Simulation summary

Q: What does HSE06@PBE give for hexagonal HfSiC₂(112̄0) surface (space group P6₃mc, #186) (8.3 Å film)?
A: The theoretical smallest direct gap is 1.881 eV.

Q: What does GGA-PBE give for a vanadium-for-niobium substitution in hexagonal ordered Ta₀.₅Nb₀.₅C (space group P6̄m2, #187) (1 in 8)?
A: The density of states within about 0.4 eV of the Fermi level is 0.412 states/eV per atom.

Task: estimate the PET-OMAD-S+D3(BJ) (machine-learned potential) result for hexagonal ordered AlSe₀.₅S₀.₅ (space group P6₃mc, #186).
Answer: formation energy -0.74 eV per atom

Task: estimate the PET-OMAD-S (machine-learned potential) result for hexagonal ZrSiC₂ (space group P6₃mc, #186) (remark: without LO-TO splitting).
Answer: highest zone-center phonon frequency 813 cm⁻¹

Task: estimate the RPBE+D3 result for a two-dimensional crystal of monoclinic ordered In₀.₅Ga₀.₅Se (space group C2/m, #12) (4 layers).
Answer: electron affinity 4.05 eV

Task: estimate the SevenNet-l3i5+D3(BJ) (machine-learned potential) result for a neutral v_Sn center in tetragonal HfSnSi₂O₈ (space group I4̄m2, #119) (48-atom cell, from the pure elements).
Answer: formation energy 11.71 eV

Task: estimate the GGA-PBE result for tetragonal Ba₄Hf₂ZrPbO₁₂ (space group I4/mmm, #139) (remark: doubtful).
Answer: hole mass (harmonic mean over directions) 1.555 m_e

Q: What does PBE+D3(BJ) give for a neutral v_Se center (2-fold site) in orthorhombic Sb₂Se₃ (40-atom cell, Sb-rich)?
A: The formation energy is 1.25 eV.

Task: estimate the AM05 result for a neutral Zn_In center in rhombohedral ScZnInO₄ (space group R3m, #160) (28-atom cell, from the pure elements) (remark: doubtful: it includes the strain energy of another functional's geometry).
Answer: formation energy 2.52 eV

Task: estimate the GGA-PBE result for monoclinic Mg₄PdZn(100) surface (space group C2/m, #12) (10.1 Å film).
Answer: density of states within about 0.2 eV of the Fermi level 0.346 states/eV per atom

Task: estimate the MACE-MPA-0 (machine-learned potential) result for monoclinic Li₃GaIn₂O₆ (space group C2/m, #12).
Answer: elastic Debye temperature 460.7 K

Q: What does GGA-PBE give for rhombohedral SnGeSeTe(112̄0) surface (space group R3m, #160) (6.4 Å film)?
A: The theoretical band gap is 0.55 eV.

Q: What does GGA-PBEsol give for PtNiGe2 (space group P4mm) (remark: doubtful: the average over energy may be far from the value at the Fermi level itself, and can even change the other way)?
A: The density of states within about 0.4 eV of the Fermi level is 0.268 states/eV per atom.

Q: What does GGA-PBE give for a (0001)-oriented slab of Al (about 7 Å thick, with Ag for the outermost Al) (remark: doubtful)?
A: The density of states within about 0.2 eV of the Fermi level is 0.500 states/eV per atom.

Q: What does PET-MAD-S 1.6+D3(BJ) (machine-learned potential) give for trigonal ordered CdTe₀.₁₂₅Se₀.₈₇₅ (space group P3m1, #156)?
A: The shear modulus (Hill average) is 13.81 GPa, the Young's modulus (Hill average) is 37.82 GPa, the highest zone-centre vibration of the computed cell is 189.9 cm⁻¹, the energy of mixing from CdTe and CdSe in the P63mc structure is 6.160 meV/atom, the Poisson's ratio (Hill average) is 0.369 and the longitudinal speed of sound in a polycrystal is 3.440 km/s.

Q: What does GGA-PBEsol give for AlGaZnO4 (space group Imma)?
A: The density is 5.394 g/cm³, the mean distance to the nearest neighbour is 1.937 Å, the lattice constant a is 5.774 Å, the lattice constant b is 5.849 Å, the lattice constant c is 8.243 Å and the mean distance from Al to its 6 nearest neighbours is 1.928 Å.

Q: What does GGA-PBE give for rhombohedral InGaNAs(112̄0) surface (space group R3m, #160) (3.7 Å film)?
A: The ionization potential is 5.19 eV.

Q: What does GGA-PBE give for an Al_Ge center in orthorhombic WSiGe (space group Pmmn, #59) (1 in 8)?
A: The density of states within about 0.4 eV of the Fermi level is 0.225 states/eV per atom.

Task: estimate the GGA-PBEsol result for a neutral v_Zr center (5-fold site) in orthorhombic Zr₂TaNb₅N₅ (space group Pmm2, #25) (26-atom cell).
Answer: density of states within about 0.4 eV of the Fermi level 0.564 states/eV per atom

Q: What does DFT-LDA give for PbCdSeTe (space group R3m)?
A: The formation energy is -0.38 eV per atom.

Task: estimate the GGA-PBEsol result for Mg substituting for Li in hcp Li (space group P63/mmc) (1 in 48).
Answer: substitution energy -0.11 eV

Q: What does r²SCAN give for a Bi_Mo center in trigonal ordered W₀.₅Mo₀.₅S₂ (space group P3̄m1, #164) (1 in 8)?
A: The largest spin moment on one atom is 0.185 μB.

Q: What does GGA-PBE give for a neutral v_P center (site 1 of 4) in rhombohedral ordered In₀.₂₅Ga₀.₇₅P (space group R3m, #160) (32-atom cell)?
A: The mean outward shift of the defect site's first shell of neighbours is -0.068 Å and the largest shift of a host atom is 0.321 Å.

Task: estimate the PET-OMAD-S (machine-learned potential) result for monoclinic LiScTe₄(001) surface (space group P2₁/c, #14) (3.5 Å film).
Answer: surface energy 0.37 J/m²

Task: estimate the PBE+D3(BJ) result for a two-dimensional crystal of orthorhombic VOBr (space group Pmmn, #59) (2 layers).
Answer: work function 4.92 eV

Task: estimate the GGA-PBE result for the (001) surface of Li2CrO3 (space group C2/c) (4.7 Å film).
Answer: mean distance to the nearest neighbour 1.835 Å, distance between the film's outermost nuclei 3.973 Å and shortest distance between two atoms 1.720 Å

Q: What does r2SCAN+rVV10 give for cubic Y₄NiPt₃Sb₄ (space group P4̄3m, #215)?
A: The mean electron effective mass is 0.77 electron masses.

Q: What does GGA-PBEsol give for β-Sn₃N₄ (space group P6₃/m, #176)?
A: The volume is 16.6 Å³ per atom.

Task: estimate the PBE+D3(BJ) result for BiSb3STe5 (space group Cm).
Answer: lattice constant a 7.337 Å, lattice constant b 4.235 Å, lattice constant c 19.77 Å, density 6.778 g/cm³, mean distance to the nearest neighbour 2.994 Å and mean distance from S to its 6 nearest neighbours 2.951 Å

Q: What does GGA-PBE give for an As_Sn center (site 1 of 2) in orthorhombic Ag₂CuSn (space group Pmm2, #25) (12.5% As)?
A: The lattice constant a is 4.672 Å, the lattice constant b is 5.999 Å, the lattice constant c is 5.076 Å, the mean distance from the doped site to its 12 nearest neighbours is 2.902 Å and the change in volume per atom is -0.739 %.

Task: estimate the DFT-LDA result for a neutral H interstitial in ScAl2N3 (space group P-3m1) (36-atom cell) (remark: doubtful).
Answer: net spin moment of the cell 0.125 μB and largest spin moment on one atom 0.035 μB

Q: What does PET-OMat-S (machine-learned potential) give for TiNbO4 (space group Pc)?
A: The bulk modulus is 197 GPa.